First-principles data

* Chevrel-phase YbMo6S8: r2SCAN bulk modulus B_0 76 GPa
* ZrFe4Si2 (Pnnm): r2SCAN bulk modulus B_0 149 GPa
* manganese borohydride (P-4n2): r2SCAN bulk modulus B_0 31 GPa
* YZrSi2 (Amm2): r2SCAN bulk modulus B_0 116 GPa
* Mg3Ag4Al4 (Immm): r2SCAN bulk modulus B_0 75 GPa
* LaMoO4 (C2/c): r2SCAN+U bulk modulus B_0 132 GPa
* C9H14CuF3O3S (P-1): r2SCAN+rVV10 bulk modulus B_0 13 GPa
* Cu3CdTi4O12 (Im-3): r2SCAN bulk modulus B_0 232 GPa
* Ba2CaV2O8 (R-3m): r2SCAN bulk modulus B_0 84 GPa
* InSbTe2 (R-3m): r2SCAN+rVV10 bulk modulus B_0 40 GPa
* Sc2HfP (Cmcm): r2SCAN bulk modulus B_0 98 GPa
* MnPt12In3 (P4/mmm): r2SCAN bulk modulus B_0 220 GPa
* YPt7Sn2P2 (I4/mmm): r2SCAN bulk modulus B_0 147 GPa
* YMgIr (Pnma): r2SCAN bulk modulus B_0 100 GPa
* Ba2Pt2Au (Immm): r2SCAN bulk modulus B_0 70 GPa
* Ba2Sr2Au3 (I213): r2SCAN bulk modulus B_0 28 GPa
* ScRh2Ga (Fm-3m): r2SCAN bulk modulus B_0 182 GPa
* MgZr5Al3 (P63/mcm): r2SCAN bulk modulus B_0 101 GPa
* Hf3Si2 (P4/mbm): r2SCAN bulk modulus B_0 150 GPa
* BaGd2PdO5 (P4/mbm): r2SCAN bulk modulus B_0 141 GPa
* Ba3BiTe (P21/m): r2SCAN+rVV10 bulk modulus B_0 22 GPa
* Ca4MgAg5 (P4/mmm): r2SCAN bulk modulus B_0 44 GPa
* Ca5YSe6 (C2/m): r2SCAN+rVV10 bulk modulus B_0 59 GPa
* zirconia (Pnma): r2SCAN bulk modulus B_0 159 GPa [measured: bulk modulus = 316 GPa (OII)]
* Sr3EuCl8 (I4/mmm): r2SCAN+rVV10 bulk modulus B_0 40 GPa
* BaZnGa2Sn (Imm2): r2SCAN bulk modulus B_0 51 GPa
* NbMoSe4 (P-6m2): r2SCAN+rVV10 bulk modulus B_0 47 GPa
* GeSi7 (P-43m): r2SCAN bulk modulus B_0 94 GPa
* Na3Li3Sc2F12 (Ia-3d): r2SCAN bulk modulus B_0 45 GPa
* Y3BiRu4O14 (R-3m): r2SCAN bulk modulus B_0 201 GPa
* C10H8Br2N2Pb (C2/c): r2SCAN+rVV10 bulk modulus B_0 12 GPa
* Ca2MgRh4Ge3 (P-4m2): r2SCAN bulk modulus B_0 118 GPa